Computed values

| compound | theory | remark | D(0 K) [eV] |
|---|---|---|---|
| loss of NH3⁺ from gaseous HfF(NH3)⁺ to leave neutral HfF | ωB97M-V//ωB97X-D3(BJ) | not checked against measurements; spin-contaminated | 5.10 |